{"compound": "Sc3HfCo4", "space_group": "#47", "system": "AFM, alternating (010) planes", "method": "r2SCAN", "total magnetic moment per atom [Bohr magnetons per atom]": 0.01}
{"compound": "HfZrMoTiO8", "space_group": "P222", "system": "+1.6% uniaxial strain along [010], other dimensions held", "method": "sX-LDA", "total magnetic moment per atom [Bohr magnetons per atom]": 0.17}
{"compound": "CuCo2CrO4", "space_group": "C2/m", "system": "+0.8% biaxial strain in the (001) plane", "method": "PBEsol", "total magnetic moment per atom [Bohr magnetons per atom]": 0.53}
{"compound": "C10H14FeN4O12", "space_group": "#2", "system": "at p = 2 GPa", "method": "PBEsol+SOC", "total magnetic moment per atom [Bohr magnetons per atom]": 0.10}
{"compound": "Ta5VPtSb", "space_group": "Pmm2", "method": "HSE06", "total magnetic moment per atom [Bohr magnetons per atom]": 0.32}
{"compound": "Mn2RuGa", "space_group": "#123", "experiment": "Mn2RuGa (C1b, F-43m): saturation moment per atom = 0.1 μB (cubic film)", "method": "TM", "total magnetic moment per atom [Bohr magnetons per atom]": 0.00}
{"compound": "Ni8AgAu3", "space_group": "#187", "method": "LAK", "total magnetic moment per atom [Bohr magnetons per atom]": 0.51}
{"compound": "Mn4Ni5", "space_group": "#139", "method": "HISS", "remark": "not the ground state", "total magnetic moment per atom [Bohr magnetons per atom]": 2.09}
{"compound": "Ru2CoAl", "space_group": "#123", "method": "r2SCAN", "total magnetic moment per atom [Bohr magnetons per atom]": 0.69}
{"compound": "CoAu6In2", "space_group": "C2/m", "method": "BLYP", "total magnetic moment per atom [Bohr magnetons per atom]": 0.18}
{"compound": "V3Mn4Si", "space_group": "#47", "method": "PBEsol", "total magnetic moment per atom [Bohr magnetons per atom]": 0.09}
{"compound": "CrV2CN2", "space_group": "Fmmm", "system": "-1% biaxial strain in the (001) plane", "method": "PBEsol", "total magnetic moment per atom [Bohr magnetons per atom]": 0.00}
{"compound": "Mo2RuCo3", "space_group": "R-3m", "method": "SCAN", "total magnetic moment per atom [Bohr magnetons per atom]": 0.87}
{"compound": "Fe2CoNiGe8", "space_group": "Immm", "system": "-0.8% biaxial strain in the (010) plane", "method": "HSE12s", "total magnetic moment per atom [Bohr magnetons per atom]": 0.22}
{"compound": "Ba3MnO4", "space_group": "#167", "method": "HSE06", "total magnetic moment per atom [Bohr magnetons per atom]": 0.38}
{"compound": "Fe5Al2Si", "space_group": "Fmmm", "method": "vdW-DF-cx", "total magnetic moment per atom [Bohr magnetons per atom]": 0.00}
{"compound": "LaScRu2O6", "space_group": "#146", "method": "revTPSS", "total magnetic moment per atom [Bohr magnetons per atom]": 0.20}
{"compound": "TaTiMn4B2", "space_group": "#38", "system": "ε_[100] = +0.8%, uniaxial", "method": "r2SCAN", "remark": "doubtful", "total magnetic moment per atom [Bohr magnetons per atom]": 1.10}
{"compound": "MnCr2GeS6", "space_group": "#146", "system": "ordered R3 structure with 75% unlike-atom pairs", "method": "r2SCAN-L", "total magnetic moment per atom [Bohr magnetons per atom]": 0.99}
{"compound": "Co5PtNi2", "space_group": "#139", "method": "r2SCAN", "total magnetic moment per atom [Bohr magnetons per atom]": 1.42}
{"compound": "FeCo8", "space_group": "I4/mmm", "system": "+2% uniaxial strain along [110]", "method": "HSE06", "total magnetic moment per atom [Bohr magnetons per atom]": 1.98}
{"compound": "NpCuSe2", "space_group": "#14", "method": "LDA", "total magnetic moment per atom [Bohr magnetons per atom]": 1.00}
{"compound": "TmNiGe", "space_group": "P63/mmc", "method": "PBEsol", "total magnetic moment per atom [Bohr magnetons per atom]": 0.48}
{"compound": "Zn2MnPN4", "space_group": "#38", "method": "PBEsol", "total magnetic moment per atom [Bohr magnetons per atom]": 0.00}
{"compound": "GdCdAsO", "space_group": "#129", "system": "(001)-plane biaxial strain: -2.4%, cell clamped out of plane", "method": "PBEsol", "total magnetic moment per atom [Bohr magnetons per atom]": 1.75}
{"compound": "HfMnIr2", "space_group": "#225", "method": "HSE06", "total magnetic moment per atom [Bohr magnetons per atom]": 1.25}
{"compound": "CrFe4Rh", "space_group": "F-43m", "system": "+1.5% biaxial strain in the (001) plane", "method": "PBEsol", "remark": "doubtful", "total magnetic moment per atom [Bohr magnetons per atom]": 0.93}
{"compound": "Ni4Pd3", "space_group": "#139", "system": "constrained to the Ni4Ag3 lattice", "method": "r2SCAN", "total magnetic moment per atom [Bohr magnetons per atom]": 0.58}
{"compound": "NiCu", "space_group": "#156", "system": "at p = 8 GPa", "method": "PBEsol", "total magnetic moment per atom [Bohr magnetons per atom]": 0.19}
{"compound": "VCrB4", "space_group": "Pmma", "method": "rVV10+SOC", "total magnetic moment per atom [Bohr magnetons per atom]": 0.20}
{"compound": "Co10CuPd", "space_group": "P-6m2", "method": "LDA", "total magnetic moment per atom [Bohr magnetons per atom]": 1.32}
{"compound": "FeCo3Ag", "space_group": "Cmcm", "method": "PBEsol", "total magnetic moment per atom [Bohr magnetons per atom]": 1.50}